First-principles data

Task: estimate the PBE0 result for CaO.
Answer: theoretical band gap 6.0 eV
Experiment gives it a band gap of 7.0 eV.

Task: estimate the r2SCAN result for Ag$_2$CdGeS$_4$ (Pna2$_1$).
Answer: bulk modulus 59 GPa

Q: What does r2SCAN+U give for Cu$_3$HfO$_4$ (C2/m)?
A: The energy of formation is -1.8 eV per atom.

Q: What does r2SCAN give for the (10$\bar{2}$) surface plane of Cu$_4$AlSi (P2$_1$/m)?
A: The work function is 4.4 eV.